crystal  symmetry  case  theory  elastic strain energy [meV/atom]  uniaxial stress (tension positive) [GPa]
MnTi2O4  Fd-3m  +1% uniaxial strain along [001]  PET-OMat-S (machine-learned potential)  0.100  0.247